V2S3 in P21/m was studied in r²SCAN, where its bulk modulus equals 74 GPa.

Cu$_2$CdBr$_4$ in I$\bar{4}$2m was studied in r²SCAN+rVV10, where its bulk modulus equals 26 GPa.

HfMo$_2$ in Fd$\bar{3}$m was studied in r²SCAN, where its bulk modulus equals 205 GPa.

Within r²SCAN+rVV10, ordered CdTe$_{0.875}$S$_{0.125}$ in F$\bar{4}$3m is found to have a bulk modulus of 44 GPa.